Formula  Method  Shortest C-Al distance (adsorbate C, surface Al) [Å]  Shortest C-Cu distance (adsorbate C, surface Cu) [Å]  Longest C–C bond in the adsorbed species [Å]  r(C–H) within the adsorbate [Å]
CH2CHC adsorbed on Al/Cu-terminated θ-CuAl2(101)  rev-vdW-DF2  1.99  2.07  1.49  1.10